First-principles data

- the gas-phase reaction CBr → C + Br: a collision-limit estimate on ωB97M(2)//PBE0-D3(BJ) (remark: not checked against measurements) log10 of an upper bound on the high-pressure rate constant in s⁻¹ (200 °C) -20.3, log10 of an upper bound on the high-pressure rate constant in s⁻¹ (300 °C) -14.1, log10 of an upper bound on the high-pressure rate constant in s⁻¹ (400 °C) -9.8